DFT results

Q: What does RPBE give for Cd3Zn3S5Se (Pmm2)?
A: The energy of formation is -0.51 eV per atom.

Task: estimate the PBE+rVV10L result for monoclinic Au1 Li1 Te4 (#13) (remark: doubtful: it includes the strain energy of another functional's geometry).
Answer: energy of formation -0.25 eV per atom

Task: estimate the SevenNet-l3i5 (machine-learned potential) result for orthorhombic Si4 Ti2 V1 Zr1 (#25) (remark: doubtful: it relaxed to a cell whose proportions differ from the given one's by over 8%).
Answer: energy of formation -0.50 eV per atom

As measured, Ca1 F2 (Fm-3m) has a formation enthalpy of -1220 kJ/mol (298 K).
Q: What does SCAN give for tetragonal Ca1 F2 (#123) (remark: doubtful: it includes the strain energy of another functional's geometry)?
A: The energy of formation is -3.99 eV per atom.

Task: estimate the PW91 result for tetragonal Cu9 Pt2 Ti1 (#123).
Answer: energy of formation -0.08 eV per atom

Q: What does r2SCAN give for LaSnScTiO6 (F-43m)?
A: The energy of formation is -3.09 eV per atom.

Q: What does r2SCAN give for a two-dimensional crystal of Pt1 Se2 Te2 Zr1?
A: The energy of formation is -0.78 eV per atom.

Q: What does PBEsol give for tetragonal Si2 Ta1 Zr1 (#123)?
A: The energy of formation is -0.40 eV per atom.